DFT results

Compound & Space group & System & Functional & Remark & Result & measured \\
\hline
RbCdP & P6̄m2, no. 187 & - & LDA & - & lowest optical phonon at the zone centre (negative if imaginary) 80.84 cm⁻¹ & - \\
LaPd₂Ag₃ & P6/mmm, no. 191 & - & BLYP & - & formation energy -0.45 eV/atom & - \\
TaVNi₆ & Cmmm, no. 65 & +2% [100] uniaxial strain & PET-OMAD-S (machine-learned potential) & - & energy relative to the unstrained cell 3.908 meV/atom; uniaxial stress, positive in tension 5.393 GPa & - \\
Ag₂HgSnS₂Te₂ & C2, no. 5 & - & r²SCAN & - & formation energy -0.24 eV/atom & - \\
Y₃ScAs₃S & Amm2, no. 38 & - & PET-OMAD-S (machine-learned potential) & - & formation energy -1.70 eV/atom & - \\
Zn4STe3 & P3m1 & - & Hartree-Fock & - & calculated band gap 6.98 eV & - \\
Cd₂OSe & I4̄2d, no. 122 & - & r²SCAN & without LO-TO splitting & highest zone-center phonon 429 cm-1 & - \\
MgSiN₂ & R3̄m, no. 166 & - & HSE06 & - & density 2.537 g/cm³; mean distance to the nearest neighbour 1.746 Å; lattice constant a 3.361 Å; lattice constant c 16.14 Å; mean distance from the Si site to its 2 nearest neighbours 1.583 Å & MgSiN2 (Pna21): density 3.12 g/cm³ (X-ray density, X-ray powder diffraction) \\
HfTi3Mo2Pt2 & I4mm & -1.2% biaxial strain in the (110) plane & r²SCAN & - & lattice constant a 4.552 Å; lattice constant c 12.40 Å; density 11.69 g/cm³; mean distance to the nearest neighbour 2.725 Å; shortest distance from Ti to its first shell of neighbours 2.689 Å; longest distance from Ti to its first shell of neighbours 3.259 Å & - \\
Li₂CdSiSe₂STe & Cm, no. 8 & (001)-plane biaxial strain: +0.8% & SevenNet-l3i5 (machine-learned potential) & - & volume 25.3 Å³/atom & - \\
TaMoCN & Pmm2 & - & RPA@r2SCAN & - & formation energy -0.70 eV/atom & - \\
Cs₂NaSbBr₆ & Fm3̄m, no. 225 & - & HSE06 & - & calculated band gap 3.20 eV & - \\
Ga₄Al₂Sb₃As₃ & P4̄m2, no. 115 & - & PBEsol & without LO-TO splitting & highest zone-center phonon 353 cm-1 & - \\
A15 Cr₃Pt & - & at 4.5 GPa & HSE06 & - & calculated band gap 0.00 eV & - \\
NiAsTe & P3m1, no. 156 & - & rVV10 & - & volume 21.0 Å³/atom & - \\
CaPt₅Bi₆ & R32, no. 155 & - & r²SCAN & doubtful: the cell and its end members may not have kept one structure & energy of mixing from CaBi and PtBi in the P63/mmc structure 16.06 meV/atom & - \\
Nb₃Ru & Pm3̄n, no. 223 & - & PET-OMAD-S (machine-learned potential) & - & shear modulus (Hill average) 72.07 GPa; Young's modulus (Hill average) 192.1 GPa; elastic constant C11 326.4 GPa; elastic constant C12 123.9 GPa; elastic constant C44 57.23 GPa; highest zone-centre vibration of the computed cell 271.7 cm⁻¹ & - \\
GaAl₃P₂As₂ & R3m, no. 160 & fixed GaAl₃P₂Sb₂ cell & N12 & - & calculated smallest direct gap 0.990 eV & - \\
Ag₂SiS₃ & Cmc2₁, no. 36 & - & r²SCAN & - & static dielectric constant 9.3 & - \\
Ti₆Al₃C₂N & Cm, no. 8 & (010)-plane biaxial strain: +1.2% & r²SCAN & without LO-TO splitting & highest zone-center phonon 685 cm-1 & - \\
HfTi₂InB & P4/mmm, no. 123 & - & PET-OMat-S (machine-learned potential) & without LO-TO splitting & highest zone-center phonon 661 cm-1 & - \\
Ir2PdGa3 & P4/mmm & - & HSE06 & - & calculated band gap 0.00 eV & - \\
Zn2SSe & R3m & - & r²SCAN & - & lattice constant a 3.907 Å; lattice constant c 19.16 Å; density 4.757 g/cm³; mean distance to the nearest neighbour 2.361 Å; shortest distance from S to its first shell of neighbours 2.328 Å; longest distance from S to its first shell of neighbours 2.367 Å & - \\
Na₃LiH₄Se₄ & P1, no. 1 & - & PBEsol & - & formation energy -0.58 eV/atom & - \\